{"formula": "(10-10)-oriented stillwellite-type barium borophosphate surface", "xc": "r2SCAN", "surface energy σ [J/m^2]": 0.54}